First-principles data

A neutral Al interstitial in InAlSb2 in P-4m2 (32-atom cell, from the pure elements) was studied in PBEsol (remark: doubtful), where its ΔE_f equals 1.71 eV.
Within rev-vdW-DF2, neutral antisite Sb on the Bi sublattice in rhombohedral GeBiSbTe4 in R3m (28-atom simulation cell, with respect to the elemental phases) is found to have a ΔE_f of 0.20 eV.